RPBE gives thallium bismuth disulfide (TlBiS$_2$) [R$\bar{3}$m] a harmonic mean of the directional hole effective masses of 0.323 m_0.